{"formula": "ordered W0.5Mo0.5O3", "sg": "#25", "xc": "PBE", "lowest optical phonon at the zone centre (negative if imaginary) [cm⁻¹]": -307.3}
{"formula": "3C-SiC", "sg": "F-43m", "xc": "r²SCAN", "mean electron mass [electron masses]": 0.29, "expt.": "electron mass 0.32 m_e (3C, conductivity)"}
{"formula": "PbO", "case": "two-dimensional crystal, uniaxially strained by +0.5% along a shortest lattice vector", "xc": "SevenNet-0+D3(BJ) (machine-learned potential)", "lowest optical phonon at the zone centre (negative if imaginary) [cm⁻¹]": 36.17}
{"formula": "OsRuAs4", "sg": "P2/m", "xc": "PBEsol", "mean electron mass [electron masses]": 0.32}